Calculated properties

triclinic C18H10S4 [P-1, No. 2]
functional: rVV10
remark: doubtful: the cell isn't fully relaxed
E_form: 0.0 eV per atom

trigonal SnGe4C7 [P3m1, No. 156]
functional: r2SCAN
E_form: 0.8 eV per atom

monoclinic Ta2NbRe4 [C2/m, No. 12]
functional: optB86b-vdW
E_form: -0.2 eV per atom

Sc2FeIn [P4/mmm]
functional: RPA@PBEsol
remark: doubtful: it includes the strain energy of another functional's geometry
E_form: -0.3 eV per atom

Cr3IrN [Pm-3m]
functional: vdW-DF-C09
remark: doubtful: it includes the strain energy of another functional's geometry
E_form: -0.5 eV per atom

monoclinic Te2I [C2/m, No. 12]
functional: rev-vdW-DF2
E_form: -0.2 eV per atom

orthorhombic Ba3IrO5 [Immm, No. 71]
functional: MS-PBEl
remark: doubtful: it includes the strain energy of another functional's geometry
E_form: -2.0 eV per atom

Sb5Ga3N4As4 [R3m]
functional: PET-MAD-S 1.6 (machine-learned potential)
E_form: 0.3 eV per atom

Ni6Al5Ge [Cmmm]
functional: MACE-MPA-0 (machine-learned potential)
E_form: -0.6 eV per atom

Sn7Ge2Si5 [R3m]
functional: PBEsol
E_form: 0.1 eV per atom

tetragonal BaLuTe2Cl [P4/mmm, No. 123]
functional: PET-MAD-S 1.6 (machine-learned potential)
E_form: -2.0 eV per atom

InGa2Al2P5 [C2221]
functional: TM
remark: doubtful: it includes the strain energy of another functional's geometry
E_form: -0.4 eV per atom